First-principles data

[SevenNet-l3i5 (machine-learned potential)] CrW3Si8 (C222) (remark: doubtful: the cell and its end members may not have kept one structure): mixing energy relative to CrSi2 and WSi2 in the Fddd structure = 13.59 meV per atom